With r2SCAN meta-GGA, we obtain for SrTe2 (space group I4/mcm) a shear modulus of 20.9 GPa and an E of 52.2 GPa. Calculations on FeGa4Al (space group I4/mcm) with r2SCAN meta-GGA yield a shear modulus of 51 GPa and an E of 129 GPa. Calculations on CsLi2(OH)3 (space group Cmcm) with r2SCAN meta-GGA yield a shear modulus of 10 GPa and an E of 27 GPa. With r2SCAN+rVV10, we obtain for Sb6O13 (space group Cm) a shear modulus of 72 GPa and an E of 177 GPa. With r2SCAN meta-GGA, we obtain for alpha-Fe6Ga5 a shear modulus of 67 GPa and an E of 172 GPa. With r2SCAN meta-GGA, we obtain for FeB-type LaSi (spin polarisation off) a shear modulus of 43 GPa and an E of 107 GPa. Calculations on chalcopyrite ZnGeSb2 (space group I-42d) with r2SCAN meta-GGA yield a shear modulus of 32 GPa and an E of 79.9 GPa. With r2SCAN+U, we obtain for Al2VO5 (space group C2/c) a shear modulus of 136 GPa and an E of 341 GPa. Calculations on CaTi2O4 (space group Cmcm) with r2SCAN meta-GGA yield a shear modulus of 98 GPa and an E of 252 GPa. With r2SCAN meta-GGA, we obtain for Mn5Ga3Ge2 (space group Cmcm) a shear modulus of 51 GPa and an E of 120 GPa. Calculations on GaAlSb2 (space group R3m) with r2SCAN+rVV10 yield a shear modulus of 33 GPa and an E of 84 GPa. Calculations on Cs2CeCl6 (space group P-3m1) with r2SCAN meta-GGA yield a shear modulus of 7 GPa and an E of 18 GPa. With r2SCAN+rVV10, we obtain for SbPS4 (space group P-1) a shear modulus of 6 GPa and an E of 15 GPa. With r2SCAN+U+rVV10, we obtain for BaCuB2O5 (space group C2) a shear modulus of 27 GPa and an E of 71 GPa. With r2SCAN+rVV10, we obtain for SrIn2P2 (space group P6_3/mmc) a shear modulus of 38 GPa and an E of 94 GPa. Calculations on Fe2O(SO4)2 (space group C2/m) with r2SCAN+U yield a shear modulus of 36 GPa and an E of 89 GPa. With r2SCAN+U, we obtain for VO(SeO3) (space group P2_1/c) a shear modulus of 34 GPa and an E of 87 GPa. With r2SCAN meta-GGA, we obtain for Rb2Te (space group P6_3/mmc) a shear modulus of 7 GPa and an E of 17 GPa. With r2SCAN+rVV10, we obtain for BaInSb (space group Pnma) a shear modulus of 19 GPa and an E of 47 GPa. Calculations on InGaSeS2 (space group Cmc2_1) with r2SCAN+rVV10 yield a shear modulus of 21 GPa and an E of 54 GPa. With r2SCAN meta-GGA, we obtain for Ti2TaSi2 (space group P4/mbm) a shear modulus of 118 GPa and an E of 288 GPa. With r2SCAN meta-GGA, we obtain for Hf2GaN (space group P6_3/mmc) a shear modulus of 111.8 GPa and an E of 276 GPa. With r2SCAN meta-GGA, we obtain for rock-salt LaO a shear modulus of 65.9 GPa and an E of 170 GPa. With r2SCAN meta-GGA, we obtain for Ba10Gd4YCu15O35 (space group Pmmm) a shear modulus of 65 GPa and an E of 166 GPa.